Formula & System & Theory & Remark & Dopant solution energy (bixbyite Y2O3 consumed, monoclinic HfO2 formed) [eV per Y] & Δ(ΔE_vac) on doping (higher minus lower vacuum-level face of the undoped film) [eV] \\
\hline
freestanding (001)-oriented monoclinic Hf0.5Zr0.5O2 (P21/c) thin film with a thickness of 6 cation layers & 2×1 lateral cell, Hf and Zr alternating plane by plane, bare surfaces, 2 Y on Hf sites and 1 O vacancy per 53 Å² cell, dopants in the second cation layer in from the face with the lower vacuum level before doping & r²SCAN+rVV10 & not checked against measurements & 0.499 & -0.60 \\